Simulation summary

1. regular Si-Si bond with added 2 F near the interface of SiO2 on Si(001) (model 2), located in Si, interface 1 at a distance of 1.9 Å: TASK (remark: one site in one model; shallow levels aren't counted) stable defect charge state q from VBM to CBM of Si 0.00 e